Compound; Space group; System; Method; Remark; Result
wurtzite GaN with Mg on 8.33% of the cation sites and Zr on 8.33% of the cation sites; -; (0001) film at 0% biaxial strain, one quasi-random Ga40Mg4Zr4N48 cell, uniform polarization reversal through the layered hexagonal structure; r²SCAN; "the same calculation in r2SCAN+rVV10 missed its lab check; real films switch at far lower fields"; "intrinsic coercive field from the path's steepest slope (forward) 35.0 MV/cm; intrinsic coercive field from the path's steepest slope (backward) 34.6 MV/cm"
HZO (HfZrO4); #7; N replacing O complexed with Y replacing Zr, polar orthorhombic phase, Hf and Zr in alternate (001) planes, charge 0, at a 3-fold site of O, C1 symmetry, local vibrational mode: the only one; r²SCAN; may lie within the host's longitudinal optical band; "share of the mode's kinetic energy (on the defect's N) 0.58; share of the mode's kinetic energy (on an O 1.55 Å from the defect's N) 0.26"
a bilayer of ZrSSe (S-Zr-Se from the bottom) on SnS2 in AbC AbC stacking; -; sites lettered from the bottom, anions in capitals, strained to a common lattice; rev-vdW-DF2 with spin-orbit coupling; not checked against measurements; "valence band maximum relative to the vacuum above (at Γ) -5.859 eV; share of the valence band maximum on layer 1 from the bottom 0.00 %; share of the valence band maximum on layer 2 from the bottom 100 %; conduction band minimum relative to the vacuum above (at M) -5.542 eV; share of the conduction band minimum on layer 1 from the bottom 48 %; share of the conduction band minimum on layer 2 from the bottom 52 %"
Ni(CO)4* ⟶ Ni(CO)3* + CO* on Ni/Si-terminated NiSi(111) with a N(CH3)2 areal density of 2.6 per nm²; -; cell cross-section 1.16 nm^2; rev-vdW-DF2; "this method missed its lab check on clean surfaces' barriers; the layer rearranges into a higher form than its reference, and a lower one may exist; any barrier to entering the layer is left out"; energy of the transition state relative to the gas-phase reactant -0.04 eV